Calculated properties

Calculations on Co3Ni5 [P2/m] with r²SCAN yield a formation energy of -0.01 eV per atom.

Calculations on MgP4 [P21/c] with HSE yield a formation energy of -0.38 eV per atom.

With HSE, we obtain for CuAgZnIn [F-43m] a formation energy of 0.01 eV per atom.

With SevenNet-l3i5 (machine-learned potential), we obtain for KAgC2 [P4/mmm] a formation energy of 0.28 eV per atom.

With HSE, we obtain for MgMnCo4Au2N2 [I4/mmm] a formation energy of -0.26 eV per atom.

With r2SCAN+rVV10, we obtain for Ti2N2Se [P-3m1] (remark: doubtful: it includes the strain energy of another functional's geometry) a formation energy of -1.59 eV per atom.

Calculations on KNa2P [Fm-3m] with GGA-PBEsol yield a formation energy of -0.28 eV per atom.

Calculations on NbTa2 [Fd-3m] with HSE yield a formation energy of 0.13 eV per atom.

Calculations on Hf4AgCu [P4/mmm] with r2SCAN-L yield a formation energy of -0.11 eV per atom.

Calculations on ZrCu2Zn [Fm-3m] with PBEsol+SOC yield a formation energy of -0.24 eV per atom.

With PET-OMAD-S (machine-learned potential), we obtain for Ti6As [P-31m] a formation energy of -0.08 eV per atom.

With SevenNet-0 (machine-learned potential), we obtain for K4H3F [I4/mmm] a formation energy of -0.81 eV per atom.

With PET-OMat-S (machine-learned potential), we obtain for Tl2In3P3S3 [Pm] a formation energy of -0.18 eV per atom.

Calculations on AuAl [Pm-3m] with PET-OMAD-S (machine-learned potential) yield a formation energy of -0.28 eV per atom. In experiments on AuAl (phase not stated), the formation enthalpy is -0.401 eV/atom (assumed ordered).

With optB88-vdW, we obtain for HfTiTe4 [P2/m] a formation energy of -0.82 eV per atom.

Calculations on NaTi2BiO6 [R3] with GGA-PBEsol yield a formation energy of -2.50 eV per atom.

Calculations on ZrRuNiIn [F-43m] with GGA-PBEsol yield a formation energy of -0.36 eV per atom.

With r²SCAN, we obtain for HfGe [Pnma] a formation energy of -0.69 eV per atom.

Calculations on YCuP [P-6m2] with DFT-LDA yield a formation energy of -1.13 eV per atom.

Calculations on Ba6ZrSe5S3 [Fmm2] with rVV10 (remark: doubtful: it includes the strain energy of another functional's geometry) yield a formation energy of -2.00 eV per atom.

Calculations on CaPt3B [P4mm] with HSE yield a formation energy of -0.79 eV per atom.

With SevenNet-0 (machine-learned potential), we obtain for Ni2Zn2Ge [P-3m1] a formation energy of -0.28 eV per atom.

With vdW-DF-cx, we obtain for HfTi3Cu2 [P4mm] (remark: doubtful: it includes the strain energy of another functional's geometry) a formation energy of -0.11 eV per atom.

Calculations on CdMg4SSe4 [Imm2] with GGA-PBEsol yield a formation energy of -1.12 eV per atom.